Simulation summary

Compound; Method; Remark; Result
B–Al–Zn–O glass (25.2 at.% B, 12.2 at.% Al, 3.3 at.% Zn and 59.3 at.% O); r2SCAN+rVV10; a learned potential made the glass; "density 2.456 g/cm³; Young's modulus 58.8 GPa; mean coordination of the cations 3.52; mean bond length 1.583 Å; formation energy -2.65 eV/atom"
Zr–Bi–O glass (21.4 at.% Zr, 14.3 at.% Bi and 64.3 at.% O); r2SCAN with HSE06's shift; a learned potential made the glass; "calculated Tauc gap 3.78 eV; refractive index at 633 nm 2.291"
B–Si–Zn–O glass (17 at.% B, 12.6 at.% Si, 9.9 at.% Zn and 60.6 at.% O); r²SCAN; a learned potential made the glass; static dielectric constant 5.61
Si–Sr–Ba–O–N glass (24.8 at.% Si, 12.4 at.% Sr, 7.1 at.% Ba, 29 at.% O and 26.7 at.% N); r2SCAN+rVV10; a learned potential made the glass; "density 3.894 g/cm³; Young's modulus 76.9 GPa; mean coordination of the cations 5.18; mean bond length 2.276 Å; formation energy -2.21 eV/atom"
non-crystalline FeCoP (atomic ratio Fe:Co:P = 69:15:16); r²SCAN; a learned potential made the glass; "density 7.373 g/cm³; mean coordination 12.4; mean bond length 2.562 Å; formation energy -0.0812 eV/atom"
amorphous Si26Se50S24; r2SCAN with HSE06's shift; a learned potential made the glass; refractive index at 1550 nm 2.086
amorphous Si70Ge18B12 oxide; r2SCAN+rVV10; a learned potential made the glass; "density 2.536 g/cm³; Young's modulus 61.3 GPa; mean coordination of the cations 3.89; mean bond length 1.621 Å; formation energy -2.67 eV/atom"
SbTeSe glass (atomic ratio Sb:Te:Se = 16:76:8); r2SCAN with HSE06's shift; a learned potential made the glass; refractive index at 1550 nm 4.870
amorphous Ge34S40Te26; r²SCAN; a learned potential made the glass; static dielectric constant 12.5
Si–La–O–N glass (29.9 at.% Si, 8.4 at.% La, 40.1 at.% O and 21.6 at.% N); r2SCAN with HSE06's shift; a learned potential made the glass; "calculated Tauc gap 4.98 eV; refractive index at 633 nm 1.813"
B–Si–Y–O–N glass (15.9 at.% B, 13.7 at.% Si, 13.3 at.% Y, 28.5 at.% O and 28.5 at.% N); r²SCAN; a learned potential made the glass; static dielectric constant 10.7
amorphous As24Sb13Ge11.5Se51.5; r2SCAN+D3; a learned potential made the glass; formation energy -0.0908 eV/atom
silicon-antimony-sulfur glass (20 at.% Si, 24 at.% Sb and 56 at.% S); HSE; a learned potential made the glass; calculated gap without tail states 2.58 eV
Si–Al–O glass (20.8 at.% Si, 15.1 at.% Al and 64.2 at.% O); r²SCAN; a learned potential made the glass; static dielectric constant 4.77
GeSbTeSe glass (atomic ratio Ge:Sb:Te:Se = 18:26:9:47); r2SCAN+rVV10; a learned potential made the glass; "density 5.106 g/cm³; Young's modulus 21.0 GPa; mean coordination 2.70; mean bond length 2.600 Å; formation energy -0.131 eV/atom"
Zn–W–In–O glass (30.5 at.% Zn, 8.2 at.% W, 2.5 at.% In and 58.8 at.% O); r2SCAN with HSE06's shift; a learned potential made the glass; refractive index at 633 nm 1.986
GeAsSbSe glass (atomic ratio Ge:As:Sb:Se = 10:20:35:35); r²SCAN; a learned potential made the glass; static dielectric constant 21.6
amorphous Zn54In26Ge20 oxide; r²SCAN; a learned potential made the glass; static dielectric constant 12.3
Si–Ca–O–N glass (28 at.% Si, 15.1 at.% Ca, 28.4 at.% O and 28.4 at.% N); r²SCAN; a learned potential made the glass; static dielectric constant 9.67
Si–B–La–O–N glass (28.2 at.% Si, 7 at.% B, 6.2 at.% La, 23.4 at.% O and 35.2 at.% N); r²SCAN; a learned potential made the glass; static dielectric constant 9.81
Si–Al–B–O glass (17.5 at.% Si, 11.7 at.% Al, 7.3 at.% B and 63.5 at.% O); r2SCAN with HSE06's shift; a learned potential made the glass; "calculated Tauc gap 6.97 eV; refractive index at 633 nm 1.496"
amorphous Ge25Te39Se36; r²SCAN; a learned potential made the glass; static dielectric constant 13.4
Ti–Ba–O glass (28.8 at.% Ti, 6.8 at.% Ba and 64.4 at.% O); r2SCAN+rVV10; a learned potential made the glass; "density 4.273 g/cm³; Young's modulus 95.9 GPa; mean coordination of the cations 6.17; mean bond length 2.182 Å; formation energy -3.36 eV/atom"
AsSe glass (atomic ratio As:Se = 23:77); r2SCAN with HSE06's shift; a learned potential made the glass; refractive index at 1550 nm 2.703
amorphous Zr50N40Ir10; r²SCAN; a learned potential made the glass; "density 7.677 g/cm³; formation energy -1.37 eV/atom"
amorphous Ta65Al35 oxide; r²SCAN; a learned potential made the glass; static dielectric constant 15.0
non-crystalline WIrB (atomic ratio W:Ir:B = 50:11:39); r²SCAN; a learned potential made the glass; "density 16.08 g/cm³; mean coordination 11.2; mean bond length 2.563 Å; formation energy -0.00518 eV/atom"
amorphous Si52Al24Y24 oxide; r²SCAN; a learned potential made the glass; static dielectric constant 7.67
Si–Al–O–N glass (34 at.% Si, 1.8 at.% Al, 51.4 at.% O and 12.8 at.% N); r²SCAN; a learned potential made the glass; static dielectric constant 5.15
amorphous Ag23As23S54; r2SCAN with HSE06's shift; a learned potential made the glass; refractive index at 1550 nm 2.727
SiB0.857C glass (mass density 2.308 g cm⁻³); r2SCAN with HSE06's shift; "a learned potential made the glass; this method failed a lab check: refractive index"; refractive index at 633 nm 3.169
amorphous Fe76B16Ta8; r²SCAN; a learned potential made the glass; "density 8.611 g/cm³; mean coordination 12.3; mean bond length 2.533 Å; formation energy 0.0549 eV/atom"